{"compound": "1T-TiSe2", "method": "HSE06+D3(BJ)", "remark": "doubtful: the average over energy may be far from the value at the Fermi level itself, and can even change the other way", "density of states N(E) averaged over approximately E_F ± 0.4 eV [states/eV per atom]": 0.167}
{"compound": "cubic BaFeO3", "system": "substitutional Ga impurity at the Fe site, 1 in 7", "method": "PBEsol", "density of states N(E) averaged over approximately E_F ± 0.4 eV [states/eV per atom]": 0.219, "spin polarization ratio near the Fermi energy [%]": -14.93, "net spin magnetization integrated over the cell [μ_B]": 21.81, "largest atomic spin magnetic moment [μ_B]": 2.761}
{"compound": "YRhPt", "space_group": "C2/m, no. 12", "system": "substitutional Ni impurity at the Rh site, 1 in 12", "method": "r2SCAN", "density of states N(E) averaged over approximately E_F ± 0.4 eV [states/eV per atom]": 0.707}
{"compound": "Zr2CN", "space_group": "P3m1", "system": "neutral C vacancy (site 3 of 3), 36-atom cell", "method": "r2SCAN", "density of states N(E) averaged over approximately E_F ± 0.4 eV [states/eV per atom]": 0.263}
{"compound": "Mo3VSe5Te3", "space_group": "Pm", "method": "LAK", "density of states N(E) averaged over approximately E_F ± 0.4 eV [states/eV per atom]": 0.401}
{"compound": "Zr2Rh25", "space_group": "I4/mmm, no. 139", "system": "middle pair", "method": "r2SCAN", "density of states N(E) averaged over approximately E_F ± 0.4 eV [states/eV per atom]": 1.242}
{"compound": "Mg8Pt4Pd2ZnIn", "space_group": "P2/m", "method": "r2SCAN-L", "density of states N(E) averaged over approximately E_F ± 0.4 eV [states/eV per atom]": 0.313}
{"compound": "Rh7Al", "space_group": "Fm-3m", "method": "HSE06", "density of states N(E) averaged over approximately E_F ± 0.4 eV [states/eV per atom]": 0.620}
{"compound": "Ta3Sn", "space_group": "Pm-3n, no. 223", "system": "substitutional In impurity at the Ta site, 1 in 24", "method": "HSE06", "density of states N(E) averaged over approximately E_F ± 0.4 eV [states/eV per atom]": 0.577}
{"compound": "TiNb2Al9", "space_group": "Fmmm", "method": "OFR2", "density of states N(E) averaged over approximately E_F ± 0.4 eV [states/eV per atom]": 0.286}
{"compound": "Pt2SnSi2", "space_group": "P63/mmc", "system": "As substituting for Sn, 1 in 8", "method": "r2SCAN", "density of states N(E) averaged over approximately E_F ± 0.4 eV [states/eV per atom]": 0.303}
{"compound": "L12 TiPd3", "space_group": "Pm-3m, no. 221", "system": "substitutional Sc impurity at the Ti site, 1 in 8", "method": "HSE06", "remark": "doubtful: the k-mesh, or the interpolation on it, may be too coarse", "density of states N(E) averaged over approximately E_F ± 0.4 eV [states/eV per atom]": 0.143}
{"compound": "Ba4Ga2O", "space_group": "P2_1/m, no. 11", "system": "substitutional Si impurity at the Ga site (7-fold site), 1 in 8", "method": "HSE03", "density of states N(E) averaged over approximately E_F ± 0.4 eV [states/eV per atom]": 0.645}
{"compound": "Cu6AsPS4Se4", "space_group": "Amm2", "method": "r2SCAN+rVV10", "density of states N(E) averaged over approximately E_F ± 0.4 eV [states/eV per atom]": 0.174}
{"compound": "CaPdIn4", "space_group": "P21/m", "method": "LDA", "density of states N(E) averaged over approximately E_F ± 0.4 eV [states/eV per atom]": 0.369}
{"compound": "Hf2ZrTaS8", "space_group": "Cm, no. 8", "method": "r2SCAN+D3(BJ)", "density of states N(E) averaged over approximately E_F ± 0.4 eV [states/eV per atom]": 0.277}
{"compound": "Hf2RhAl3", "space_group": "R-3m, no. 166", "system": "substitutional Fe impurity at the Rh site, 1 in 4", "method": "r2SCAN", "density of states N(E) averaged over approximately E_F ± 0.4 eV [states/eV per atom]": 0.692, "spin polarization ratio near the Fermi energy [%]": -1.38, "net spin magnetization integrated over the cell [μ_B]": 1.456, "largest atomic spin magnetic moment [μ_B]": 2.479}
{"compound": "PtPd4Cu4", "space_group": "I4/mmm, no. 139", "system": "neutral Pt antisite on the Cu site, 27-atom cell", "method": "HSE06", "density of states N(E) averaged over approximately E_F ± 0.4 eV [states/eV per atom]": 0.487}
{"compound": "TaMo3S6Se2", "space_group": "P-6m2", "method": "GFN1-xTB (tight binding)", "remark": "doubtful: it relaxed to a cell whose proportions differ from the given one's by over 8%", "density of states N(E) averaged over approximately E_F ± 0.4 eV [states/eV per atom]": 0.255}
{"compound": "TiRhAl5", "space_group": "P4/mmm, no. 123", "system": "neutral Rh monovacancy, 28-atom cell", "method": "LDA", "density of states N(E) averaged over approximately E_F ± 0.4 eV [states/eV per atom]": 0.449}
{"compound": "famatinite Cu3SbS4", "space_group": "I-42m, no. 121", "system": "substitutional Au impurity at the Sb site, 1 in 4", "method": "LDA", "density of states N(E) averaged over approximately E_F ± 0.4 eV [states/eV per atom]": 0.394}
{"compound": "Ti4CoZn3", "space_group": "P4/mmm", "system": "neutral Co-on-Zn antisite (next to 8 Ti and 6 Zn), 32-atom cell", "method": "r2SCAN", "remark": "doubtful: the cells may be in different spin or electronic states, so their differences needn't come from the stated change", "density of states N(E) averaged over approximately E_F ± 0.4 eV [states/eV per atom]": 0.676, "net spin magnetization integrated over the cell [μ_B]": 6.243}
{"compound": "Hf3AlN", "space_group": "Cmcm, no. 63", "system": "substitutional Ca impurity at the Hf site (14-fold site), 8.33% Ca", "method": "PBEsol", "density of states N(E) averaged over approximately E_F ± 0.4 eV [states/eV per atom]": 0.526}
{"compound": "RuNi7", "space_group": "Fm-3m, no. 225", "system": "substitutional Pt impurity at the Ru site, 1 in 4", "method": "MS1", "density of states N(E) averaged over approximately E_F ± 0.4 eV [states/eV per atom]": 1.071, "spin polarization ratio near the Fermi energy [%]": -53.74, "net spin magnetization integrated over the cell [μ_B]": 26.63, "largest atomic spin magnetic moment [μ_B]": 1.196}